Calculated properties

HISS run on an O vacancy near the interface of amorphous SiO2 on amorphous InGaZnO4 (model 2), 6.6 Å into the amorphous InGaZnO4 from interface 1 (remark: one site in one model; a metastable level in HSE06; the glass itself may hold the carrier; a nearby site is lower; a lower state of another sort isn't counted; a lower structure may be missing; the same calculation in HSE06 missed its lab check) finished: +2/+1 trap level above the valence band edge of amorphous InGaZnO4 = 3.19 eV
HSE run on interstitial H near the interface of amorphous Al2O3 on amorphous InGaZnO4, 0.1 Å into the amorphous Al2O3 from interface 2, bonded to 1 O at charge +1, bonded to 1 Ga at charge -1 (remark: one site in one model; one charge is only metastable; its depth differs with its charge; this method missed its lab check) finished: +1/-1 trap level above the valence band edge of amorphous InGaZnO4 = 4.01 eV, trap depth below the conduction band of amorphous InGaZnO4, +1/-1 transition = -1.39 eV, +1/-1 trap level above the valence band edge of amorphous Al2O3 = 3.88 eV, trap depth below the conduction band of amorphous Al2O3, +1/-1 transition = 1.56 eV